Simulation summary

DD-RSH-CAM run on Si2ON2 (Cmc21), As on Si's site finished: transition level (-1/+1) above Ev = 4.96 eV, transition level (-1/+1) below Ec = 3.18 eV, transition level (-3/-1) above Ev = 6.84 eV, transition level (-3/-1) below Ec = 1.29 eV
r2SCAN+U run on Ta₂V₀.₂₅Ni₀.₇₅O₆ (P4₂/mnm), substitutionally disordered alloy finished: mean magnitude of ms(Ni) inside atomic spheres = 1.71 μ_B, mean magnitude of ms(V) inside atomic spheres = 2.13 μ_B
r2SCAN+rVV10 run on vanadium pentafluoride(001) surface (Pnma), half a plane of F termination above F finished: Δz of surface F (positive away from the slab center) = -0.16 Å
r2SCAN with HSE06 band edges run on LaSeF (P63/mmc) finished: p-type doping limit above the VBM = 0.84 eV, n-type pinning energy below the conduction band minimum = -1.02 eV
r2SCAN with HSE06 band edges run on Ca2Al2O5 (Fmmm), Al on Ca's site (remark: further charges may be stable) finished: number of unpaired electrons per defect of charge +1 = 0.00, number of unpaired electrons per defect of charge -1 = 0.00, number of unpaired electrons per defect of charge -2 = 1
r2SCAN with HSE06 band edges run on beryllium diphosphide (C2/c), point defect Si_P, Wyckoff position 4e at (0, 0.56, 0.25) finished: acceptor level (-1/0) above Ev = 0.25 eV, acceptor level (-1/0) below Ec = 1.30 eV
HSE06 hybrid DFT run on InAl₃Sb₄(210) surface (P-43m), Sb termination above InAl, from the bulk band edges finished: ionization potential = 4.70 eV
r2SCAN meta-GGA run on Y3Mg2Ir2PdZn (Amm2), (001) surface, ending in 2 Mg over Ir2Pd and, on the other side, ending in Zn over 2 Y finished: γ_avg = 1.21 J m-2, isotropic part of the mean tensile surface stress = 1.6 N/m
r2SCAN+rVV10 with HSE06 band edges run on AgCuCdGeSe₄ (I-4), point defect F_Se, in the growth limit that most favours this defect finished: defect formation energy at the valence band maximum (q = +1) = 0.85 eV, defect formation energy at the valence band maximum (q = -1) = 2.18 eV
r2SCAN with HSE06 band edges run on Ga₂Al₂As₂O₉ (Pbam), point defect Hᵢ finished: transition level (-1/+1) above Ev = 3.55 eV, transition level (-1/+1) below Ec = 1.44 eV
r2SCAN with HSE06 band edges run on RbTmO₂ (R-3m), point defect C_O (remark: further charges may be stable; 4f levels left out) finished: transition level (0/+4) above Ev = 2.15 eV, transition level (0/+4) below Ec = 3.00 eV, acceptor level (-1/0) above Ev = 3.49 eV, acceptor level (-1/0) below Ec = 1.66 eV, double acceptor level (-2/-1) above Ev = 4.24 eV, double acceptor level (-2/-1) below Ec = 0.92 eV
r2SCAN+U run on LiCrSi₂O₆ pyroxene(110) surface (P2₁/c), 2 O termination above 2 Cr, from the bulk band edges finished: ionization potential = 7.08 eV
r2SCAN meta-GGA run on SrCaYRuO6 (Pc), (011) surface, ending in half a plane of Y over O, from the bulk band edges finished: ionization potential = 2.95 eV
r2SCAN meta-GGA run on CuAl0.625In0.375Se2 (I-42d), random alloy finished: formation energy from the elements = -0.67 eV/atom
r2SCAN with HSE06 band edges run on calcium metagermanate wollastonite, point defect Cl_O, 2i, frac. coords. 0.23 0.64 0.54, growth conditions minimizing the defect's E_form finished: defect formation energy E^f for a mid-gap Fermi level = 1.01 eV
DD-RSH-CAM run on C7H10Al3FNO12P3 (P-1), P vacancy, site 2i at 0.35 0.83 0.86 finished: double donor level (+1/+2) above Ev = 1.82 eV, double donor level (+1/+2) below Ec = 5.69 eV, donor level (0/+1) above Ev = 4.04 eV, donor level (0/+1) below Ec = 3.48 eV, acceptor level (-1/0) above Ev = 4.77 eV, acceptor level (-1/0) below Ec = 2.75 eV
PBE0 run on aluminum nitride, S_N-Sc_Al associate finished: pair binding energy (> 0 is attractive) for S_N• + Sc_Al× -> (S_N–Sc_Al)• = 0.02 eV, pair binding energy (> 0 is attractive) for S_N× + Sc_Al× -> (S_N–Sc_Al)× = 0.43 eV
HSE06 hybrid DFT run on C6H6Cl2FeN2S2 (C2/c), (201) surface, ending in H over H, C, C (out of CCl), Cl (out of CCl), H, S, N and FeC2, from the bulk band edges finished: ionization potential = 4.95 eV
r2SCAN meta-GGA run on CaIrIn4 (Pmma), (100) surface, ending in In over In and CaIrIn and, on the other side, ending in In over CaIrIn finished: γ_avg = 1.04 J m-2, isotropic part of the mean tensile surface stress = 0.4 N/m
r2SCAN meta-GGA run on bixbyite In2O3 (Ia-3), F on O's site next to a vacancy of In finished: metastable acceptor level (-1/0) above Ev = 1.00 eV, metastable double acceptor level (-2/-1) above Ev = 0.99 eV
r2SCAN+U run on Co₂V₂O₅(SeO₃)₂(10-2) surface (P2₁/m), 2 O (out of V₂O₂) termination above O, 2 V (out of V₂O₂), 4 O, Co₂O, Se, O, O₂Se, O₂Se, O, Se, Co₂O, 4 O and V₂O₂ finished: local moment on the cobalt atoms nearest the surface = 2.52 μ_B
r2SCAN+U+rVV10 run on Mn₄SiO₄(TeO₃)Cl₂ (P2₁/m) finished: calculated band gap Eg = 2.80 eV
r2SCAN meta-GGA run on HfCoGe (Pnma), (100) surface, ending in Co over Ge finished: electron work function = 4.81 eV
r2SCAN+rVV10 run on Na₂CaP₂S₆·8H₂O(10-1) surface (C2/c), 4 H termination above S finished: cleavage energy per unit area = 35.4 meV/Å^2, azimuthally averaged tensile surface stress = 0.4 N/m
HSE06 hybrid DFT run on germanium, C_Ge-Ga_Ge associate (remark: shallow levels aren't counted) finished: sole stable charge state q = -1 e
r2SCAN+rVV10 run on NaGa₂UBr₈ (P2/m) finished: convex hull distance ΔE_hull = 173 meV atom⁻¹, atomisation energy per atom = 3.24 eV/atom, theoretical density = 4.44 g cm⁻³, E_form (SOC) = -1.159 eV/atom
r2SCAN meta-GGA run on rock-salt gallium(II) telluride(100) surface (Fm-3m), GaTe termination above GaTe finished: Δz of surface Ga (positive away from the slab center) = -0.02 Å, Δz of surface Te (positive away from the slab center) = 0.35 Å
r2SCAN with HSE06 band edges run on CaAlO(BO₃) (Ccc2), point defect F_O, 8d site (0.03, 0.23, 0.02) (remark: further charges may be stable) finished: transition level (-1/+1) above Ev = 5.59 eV, transition level (-1/+1) below Ec = 1.00 eV
r2SCAN with HSE06 band edges run on La₂MgNiO₆ (R-3), point defect V_O (remark: further charges may be stable) finished: number of unpaired electrons per defect of charge +2 = 0.00, number of unpaired electrons per defect of charge +1 = 1, number of unpaired electrons per defect of charge 0 = 0.00
r2SCAN with HSE06 band edges run on Zn₂AlO₂N (Cmc2₁), point defect Co_Zn (remark: further charges may be stable) finished: ZPL (e⁻ capture at q = +1) = 2.03 eV, reorganization energy for electron capture by the q = +1 defect = 0.71 eV, average phonon energy ⟨ħω⟩ for electron trapping at a defect of charge +1 = 74 meV, lower limit on the Huang–Rhys factor for electron capture by a center of charge +1 = 9.7, classical electron capture barrier ΔEb (initial charge +1) = 0.61 eV, PL band maximum ħω_max for radiative capture of a CBM electron in charge state +1 = 1.31 eV
r2SCAN meta-GGA run on Rh₆GaAl₅(021) surface (Cmmm), Ga termination above Rh and, on the other side, Rh termination above Al, Rh, Al, Rh, Al, Rh, Al, Rh and Al finished: γ_avg = 2.25 J m-2, isotropic part of the mean tensile surface stress = 2.3 N/m
HSE06 hybrid DFT run on K₃Ag₃As₂ (R-3m), point defect C_As finished: donor level (0/+1) above Ev = 0.17 eV, donor level (0/+1) below Ec = 1.47 eV, acceptor level (-1/0) above Ev = 1.05 eV, acceptor level (-1/0) below Ec = 0.59 eV